- P-3m1 hexagonal La2O3 (0001) film, free-standing, 4 cation layers, indexed on a 3.9 × 3.9 × 6.1 Å cell, 2×2 supercell, 3 O per face replaced by NH, per 53 Å² cell: r2SCAN+rVV10 (remark: not checked against measurements) change from the bulk in the spacing between cation layers 1 and 2 (counted from the surface, mean of both faces) 1.1 %, change from the bulk in the spacing between cation layers 2 and 3 (counted from the surface, mean of both faces) 0.2 %
- anatase TiO2 (001) (bulk I41/amd, free-standing slab, 6 cation layers), cell: 2×2, cell area: 57 Å², HF uptake: 6 per face per cell: r2SCAN+rVV10 (remark: not checked against measurements) change from the bulk in the spacing between cation layers 1 and 2 (counted from the surface, mean of both faces) 2.1 %, change from the bulk in the spacing between cation layers 2 and 3 (counted from the surface, mean of both faces) -0.5 %, change from the bulk in the spacing between cation layers 3 and 4 (counted from the surface, mean of both faces) 0.2 %